DFT results

HSE06@PBE gives an ultrathin sheet of SnBi2Te4 an ionization potential (IP) of 5.1 eV.
PBEsol predicts that T2-phase sodium niobate has an E − E(Cmcm) of 3.40 meV/atom.
PBE gives an ultrathin sheet of CuGaBr4 (remark: doubtful) a hole effective mass (harmonic mean over directions) of 1.839 m_e.
PBE+D3(BJ) gives Mo4SSeTe6 in Pm (+1% uniaxial strain along [010], other dimensions held) (remark: doubtful) an electron effective mass m* of 0.63 m_e.